Simulation summary

HSE gives Al4SiO8 [C2/m] a calculated smallest direct band-gap energy E$_{g}$,dir of 6.68 eV. As measured, Al4SiO8 (mullite, Pbam) has a band gap of 7.7 eV (single crystal, 2:1-mullite). HSE gives LaLiSe2 [R-3m, No. 166] a calculated smallest direct band-gap energy E$_{g}$,dir of 3.26 eV. r²SCAN gives AsSc$_{2}$Si [Cmcm] a bulk modulus B of 95 GPa. r2SCAN+rVV10 predicts that MoTe$_{4}$Ti$_{4}$ [I4/m] has a V/N of 22.4 Å^3/atom. r2SCAN+rVV10, for the best-conducting or the mean polarisation predicts that CsNd3Se4 [P63/mmc] has an energy of the first plasmon for the polarisation of highest conductivity or averaged over polarisations of 1.77 eV. r²SCAN gives Au$_{2}$O$_{3}$Si [Cmcm] a formation enthalpy of -1.28 eV/atom. r²SCAN predicts that La$_{5}$Sn$_{4}$ [Cmce] (remark: the magnetic order is undecided) has a magnetization M of 0.09 Bohr magnetons per atom. Boltzmann equation in r2SCAN+rVV10 predicts that CdHg$_{2}$STe$_{2}$ [Imm2] (temperature: 300) has a ⟨Γ/ω⟩ (phonon BTE, r2SCAN, 300 K) of 7.87 % and a Wigner coherence term as a fraction of the total lattice thermal conductivity at room temperature (r2SCAN, Boltzmann transport) of 15.17 %. r²SCAN predicts that F$_{2}$N$_{2}$O$_{4}$Xe [P$\bar{1}$] has an offset of the first spectral maximum above the first inflection of 0.5 eV. r2SCAN+U predicts that O$_{4}$PdSe [C2/c] has a bulk modulus B of 22 GPa. r2SCAN+rVV10 gives AgAlGeTe$_{4}$ [I$\bar{4}$] a magnetization M of 0.00 Bohr magnetons per atom. r²SCAN gives MnSb$_{3}$ [Im$\bar{3}$] a G of 29 GPa and a Young's modulus of 70 GPa. r²SCAN predicts that Y2ZrN3 [C2/m] has a G of 147 GPa and a Young's modulus of 354 GPa. an optimally tuned hybrid (PBE-based) predicts that SrCu2O2 [I41/amd] has a tuned fraction of short-range exact exchange of 27.8 % and a Wannier spread Ω of the orbital used for tuning of 0.90 Å². r²SCAN gives In$_{3}$MnRh$_{4}$ [Im$\bar{3}$m] a formation enthalpy of -0.53 eV/atom. HSE gives HoCrO4 [I41/amd] (remark: 4f levels left out) a calculated band-gap energy of 2.23 eV. r²SCAN gives Ag$_{2}$Se$_{2}$Sr [P$\bar{3}$m1] a bulk modulus B of 53 GPa. r2SCAN with independent particles and HSE06's gap, where absorption reaches 1 per μm predicts that SrAuO2 [C2/m] (gap: HSE06, wavelength: 589, thickness: 500) (remark: by direct transitions alone, 0.26 eV above the indirect gap) has a photon energy at which the absorption coefficient reaches 1 μm⁻¹ of 3.34 eV. r2SCAN+U predicts that Cu$_{3}$O$_{14}$P$_{4}$Zn [P1] (remark: the magnetic order is undecided) has a magnetization M of 0.05 Bohr magnetons per atom. r²SCAN gives defect chalcopyrite Al$_{2}$HgS$_{4}$ a magnetization M of 0.00 Bohr magnetons per atom. r²SCAN predicts that an Au$_{3}$Ga$_{8}$Tb$_{3}$(112) slab [Immm] has a workfunction of 3.95 eV. optB86b-vdW gives SiTe$_{2}$ [R$\bar{3}$m] a magnetization M of 0.00 Bohr magnetons per atom. the Bethe-Salpeter equation for an X-ray absorption spectrum (on r2SCAN's bands) predicts that Ba$_{2}$CeO$_{6}$Pb [P2$_{1}$/c] (element: O) (remark: at one of O's 3 sites) has a BSE absorption cross-section at the first O K-edge peak of 1.54 Mb. BSE on r2SCAN predicts that Ga2TeS2 [Cc] has a S K-edge XLD of 0.26 Mb and a Bethe-Salpeter exciton binding energy E$_{b}$ of the first S 1s absorption peak of 0.1 eV.